Q: What does GGA-PBEsol give for a neutral Zn-on-Mg antisite in MgZnSiO4 (Pmc21) (28-atom cell)?
A: The calculated widest gap near the Fermi level is 3.182 eV and the calculated gap between filled and empty levels is 3.182 eV.

Task: estimate the optB88-vdW result for Ca3Pt2In3 (P-62m).
Answer: density of states within about 0.2 eV of the Fermi level 0.560 states/eV per atom

Q: What does r²SCAN give for Ag replacing Ni (next to 2 Co, 8 Fe and 2 Ni) in Ni3CoFe4 (#139) (site fraction 1/12)?
A: The substitution energy is 1.49 eV.

Q: What does MACE-MPA-0 (machine-learned potential) give for FeV3Ti2 (#166) (remark: doubtful: it relaxed to a cell whose proportions differ from the given one's by over 8%)?
A: The bulk modulus is 151 GPa.

Task: estimate the HISS result for ReCs2FBr5 (#107) (remark: not the ground state).
Answer: magnetic moment 0.33 μB/atom

Q: What does GGA-PBEsol give for Bi replacing Pt in Ag3Pt (#221) (site fraction 1/8)?
A: The density of states within about 0.4 eV of the Fermi level is 0.287 states/eV per atom.

Task: estimate the HSE result for a SnInBr3(11-20) slab (#148) (thickness t = 7.8 Å).
Answer: electron affinity 3.23 eV

Q: What does r2SCAN+D3(BJ)-ATM give for a Nb5Ta3(110) slab (#123) (thickness t = 11.6 Å)?
A: The density of states within about 0.2 eV of the Fermi level is 1.347 states/eV per atom.

Task: estimate the N12 result for a Ba2GeO2S2(010) slab (#11) (thickness t = 9.2 Å).
Answer: electron affinity 2.25 eV

Task: estimate the r²SCAN result for a Ti2Sr2AsSbOF2(100) slab (#107) (thickness t = 8.1 Å).
Answer: ionization potential 2.59 eV

Q: What does DFT-LDA give for a SnCdRb2Cl6(10-10) slab (#148) (thickness t = 4.4 Å) (remark: doubtful: it includes the strain energy of another functional's geometry)?
A: The surface energy is 0.18 J/m2.

Task: estimate the SevenNet-l3i5 (machine-learned potential) result for ZnZr4Mg (#123).
Answer: elastic constant C44 43.41 GPa, Poisson's ratio (Hill average) 0.358, longitudinal speed of sound in a polycrystal 4.348 km/s, transverse speed of sound in a polycrystal 2.043 km/s and elastic Debye temperature 245.0 K

Task: estimate the r2SCAN+SOC result for a Pd12Mo(001) slab (#204) (thickness t = 7.3 Å).
Answer: density of states within about 0.2 eV of the Fermi level 0.978 states/eV per atom

Q: What does HSEsol give for a TlVF2(11-20) slab (#166) (thickness t = 4.9 Å)?
A: The calculated band gap is 0.00 eV.

Q: What does r²SCAN give for MoNbZr (#74)?
A: The density of states within about 0.4 eV of the Fermi level is 1.055 states/eV per atom.

Task: estimate the HSE result for Ti2NiFeO6 (#146).
Answer: largest spin moment on one atom 3.678 μB